DFT results

Within r²SCAN, BN (space group P63mc) (wurtzite, uniaxial tension along [10-10], all other stress components relaxed) is found to have a shortest B–N bond length at peak stress among bonds present in the unstrained crystal of 1.55 Å and a length of the longest original B–N bond at the stress maximum of 1.78 Å.